When ZnSnPb2S4 (space group Pm) (pressurized to 4 GPa) is calculated with HSE06, the calculated smallest direct gap is 1.945 eV and the hole mass (harmonic mean over directions) is 0.429 m_e.
When Y5CSe4 (space group I4/m) is calculated with SevenNet-0 (machine-learned potential), the volume is 22.8 Å³/atom.
We ran MACE-MPA-0 (machine-learned potential) on Pd3IrY2 (space group R-3m) and found that its volume is 19.1 Å³/atom.
We ran vdW-DF2 on GeC (space group P63/mmc) (-1.2% [0001] uniaxial strain) and found that its lowest optical phonon at the zone centre (negative if imaginary) is 37.60 cm⁻¹.